Computed values

| formula | space group | case | method | density of states within about 0.4 eV of the Fermi level [states/eV per atom] | spin polarisation near the Fermi level [%] | net spin moment of the cell [μB] | largest spin moment on one atom [μB] |
|---|---|---|---|---|---|---|---|
| CoNiCu3Al5 | P4mm | Zn incorporated on the Al sublattice (site 5 of 5), substituted fraction x = 1/20 | r2SCAN+rVV10 | 0.213 | 7.90 | 2.442 | 0.832 |